DFT results

Within r2SCAN+rVV10, Cu(100) [Fm-3m] on top of NdTe(100) [Fm-3m] is found to have a work of separation W_sep of 1.67 J/m², a shortest distance across the interface of 2.69 Å and an interfacial contact potential of 1.53 eV. Pm-3m ScF3(100) on Fm-3m LiF(100) was studied in r2SCAN+rVV10, where its work of separation W_sep equals 0.205 J/m², its shortest distance across the interface equals 1.93 Å and its interface dipole barrier equals -0.0366 eV. Within r2SCAN+rVV10, LiCl(100) [Fm-3m] on top of SrCO3(101) [Pnma] is found to have a work of separation W_sep of 0.387 J/m², a shortest distance across the interface of 1.94 Å and an interface dipole barrier of 0.771 eV. Within r2SCAN+rVV10, Pt(100) [Fm-3m] on top of HfN(100) [Fm-3m] is found to have a work of separation W_sep of 4.38 J/m², a shortest distance across the interface of 2.23 Å and an interfacial contact potential of 3.65 eV. R-3m RbLaSe2(11-20) on C2/m As2Te3(001) was studied in r2SCAN+rVV10, where its work of separation W_sep equals 0.449 J/m², its shortest distance across the interface equals 2.57 Å and its interface dipole barrier equals -1.00 eV. Hf(0001) [P6_3/mmc] on top of Ta2AlC(0001) [P6_3/mmc], fit 2 was studied in r2SCAN+rVV10, where its work of separation W_sep equals 4.72 J/m², its shortest distance across the interface equals 2.78 Å and its interfacial contact potential equals -0.529 eV. YF3(010) [Pnma] on top of In4Te3(010) [Pnnm] was studied in r2SCAN+rVV10, where its work of separation W_sep equals 0.214 J/m², its shortest distance across the interface equals 2.60 Å and its interface dipole barrier equals -0.0305 eV. Within r2SCAN+rVV10, Cmcm Y3Ge4(001) on Fm-3m Li2S(111) (remark: this method failed a lab check: work of separation) is found to have a work of separation W_sep of 0.741 J/m². Within r2SCAN+rVV10, RuAl(100) [Pm-3m] on top of AlN(10-10) [P6_3mc] (remark: this method failed a lab check: work of separation) is found to have a work of separation W_sep of 3.02 J/m². NaF(100) [Fm-3m] on top of AlGaAs2(112) [P-4m2] [zincblende (110)] was studied in r2SCAN+rVV10, where its work of separation W_sep equals 0.445 J/m², its shortest distance across the interface equals 1.78 Å and its interface dipole barrier equals -2.20 eV. Within r2SCAN+rVV10, SrCl2(111) [Fm-3m] on top of RuGa2(010) [Fddd] is found to have a work of separation W_sep of 0.653 J/m², a shortest distance across the interface of 2.53 Å and an interface dipole barrier of -0.793 eV. Within r2SCAN+rVV10, ZnF2(100) [P4_2/mnm] on top of OsSb2(110) [Pnnm] is found to have a work of separation W_sep of 0.714 J/m², a shortest distance across the interface of 2.08 Å and an interface dipole barrier of 1.44 eV. Ga(001) [Cmce] on top of GaP(110) [F-43m], fit 2 was studied in r2SCAN+rVV10 (remark: this method failed a lab check: work of separation), where its work of separation W_sep equals 1.00 J/m². Within r2SCAN+rVV10, In(101) [I4/mmm] on top of InF3(01-12) [R-3c] (remark: this method failed a lab check: work of separation) is found to have a work of separation W_sep of 0.628 J/m². Within r2SCAN+rVV10, Ti2O(10-10) [P-3m1] on top of SnO2(101) [P4_2/mnm] (remark: this method failed a lab check: work of separation) is found to have a work of separation W_sep of 6.41 J/m². F-43m AlP(100) on C2/m AlNbO4(001) was studied in r2SCAN+rVV10, where its work of separation W_sep equals 0.876 J/m², its shortest distance across the interface equals 1.83 Å and its interface dipole barrier equals 1.85 eV. Within r2SCAN+rVV10, GaP(110) [F-43m] on top of MgSiN2(010) [Pna2_1] is found to have a work of separation W_sep of 1.16 J/m², a shortest distance across the interface of 1.80 Å and an interface dipole barrier of 0.821 eV. Fm-3m AcH2(111) on P-3m1 MgBr2(0001) was studied in r2SCAN+rVV10 (remark: this method failed a lab check: work of separation), where its work of separation W_sep equals 0.229 J/m². InVO4(011) [Cmcm] on top of GaN(11-20) [P6_3mc] was studied in r2SCAN+rVV10, where its work of separation W_sep equals 1.21 J/m², its shortest distance across the interface equals 1.91 Å and its interface dipole barrier equals 0.547 eV. Al2O3(01-12) [R-3c] on top of TeO3(01-12) [R-3c] was studied in r2SCAN+rVV10, where its work of separation W_sep equals 2.03 J/m², its shortest distance across the interface equals 1.70 Å and its interface dipole barrier equals -3.08 eV. Within r2SCAN+rVV10, NaF(100) [Fm-3m] on top of MgB4(101) [Pnma] is found to have a work of separation W_sep of 0.762 J/m², a shortest distance across the interface of 1.71 Å and an interface dipole barrier of -2.80 eV. CaI2(0001) [P-3m1] on top of Mg2Si(111) [Fm-3m] was studied in r2SCAN+rVV10, where its work of separation W_sep equals 0.240 J/m², its shortest distance across the interface equals 3.18 Å and its interface dipole barrier equals -0.392 eV. Pd(100) [Fm-3m] on top of BeO(10-10) [P6_3mc], fit 4 was studied in r2SCAN+rVV10 (remark: this method failed a lab check: work of separation), where its work of separation W_sep equals 1.25 J/m². Within r2SCAN+rVV10, ErSb(100) [Fm-3m] on top of CdS(10-10) [P6_3mc] (remark: this method failed a lab check: work of separation) is found to have a work of separation W_sep of 0.803 J/m². Within r2SCAN+rVV10, Au(111) [Fm-3m] on top of LaGa2(0001) [P6/mmm] is found to have a work of separation W_sep of 2.78 J/m², a shortest distance across the interface of 2.93 Å and an interfacial contact potential of 1.80 eV. Im-3m W(110) on I4mm Pb2ZrTiO6(110) [perovskite (100)] was studied in r2SCAN+rVV10 (remark: this method failed a lab check: work of separation), where its work of separation W_sep equals 2.19 J/m². W(110) on VN(110) (rock salt structure) was studied in r2SCAN+rVV10, where its work of separation W_sep equals 4.43 J/m², its Wad (capped at 2γ_metal) equals 4.43 J/m², its contact angle (CA) equals 82.4 degrees and its equilibrium interface separation deq equals 1.62 Å. Within r2SCAN+rVV10, ThO2(110) [Fm-3m] on top of CdTe(110) [F-43m] is found to have a work of separation W_sep of 0.413 J/m², a shortest distance across the interface of 2.15 Å and an interface dipole barrier of -1.12 eV. RbCl(100) [Fm-3m] on top of ZrO2(11-1) [P2_1/c] was studied in r2SCAN+rVV10, where its work of separation W_sep equals 0.410 J/m², its shortest distance across the interface equals 2.70 Å and its interface dipole barrier equals -1.04 eV. Within r2SCAN+rVV10, LiBr(100) [Fm-3m] on top of SrTiN2(001) [P4/nmm] is found to have a work of separation W_sep of 0.842 J/m², a shortest distance across the interface of 2.22 Å and an interface dipole barrier of 3.13 eV. Within r2SCAN+rVV10, MgAl2O4(110) [Fd-3m] on top of RbLaO2(10-14) [R-3m] is found to have a work of separation W_sep of 1.20 J/m², a shortest distance across the interface of 1.82 Å and an interface dipole barrier of 2.25 eV. Fm-3m PbF2(111) on C2/m As2Te3(001) was studied in r2SCAN+rVV10, where its work of separation W_sep equals 0.296 J/m², its shortest distance across the interface equals 2.91 Å and its interface dipole barrier equals 0.180 eV.